Computed values

| compound | symmetry | system | functional | result | experiment |
|---|---|---|---|---|---|
| Na4Au2O | No. 139 | - | r²SCAN | E_f -0.68 eV atom⁻¹ | - |
| AlGe | P-1 | - | time-dependent r²SCAN | main EELS peak energy (TDDFT) 15.1 eV | - |
| Ta2O3Cl3 | No. 72 | - | HSEsol | E_f -2.25 eV atom⁻¹ | - |
| KIrO2 | R-3m | (01-12) surface | r²SCAN | γ_surf 1.27 J m-2 | - |
| CrRuB4 | Pmma | (013) surface, no spin | r²SCAN | work function φ 4.68 eV | - |
| ScAl3O6 (01-12) surface | No. 146 | - | r²SCAN | γ_surf 1.69 J m-2 | - |
| ReAlGe | No. 129 | - | r²SCAN | density 11.04 g/cm3; energy relative to competing phases 32 meV atom⁻¹; crystal binding energy relative to isolated atoms 5.23 eV atom⁻¹ | - |
| BeS | P63/mmc | - | an optimally tuned hybrid | computed Eg 2.46 eV | BeS (F-43m): band gap = 5.5 eV |
| W2ReC3 (10-10) surface | No. 194 | - | r²SCAN | work function φ 4.95 eV | - |
| chalcopyrite BeCN2 | I-42d | - | r²SCAN with the gap of HSE06, with independent particles | largest principal refractive index in the long-wavelength limit 2.10; effective single-oscillator energy 12.7 eV | - |
| AlGe3O8 | No. 71 | - | r²SCAN | net magnetic moment μ 0.00 Bohr magnetons per atom | - |
| K2AgAu2 | No. 71 | - | r²SCAN+rVV10 | volume 26.7 A^3/atom | - |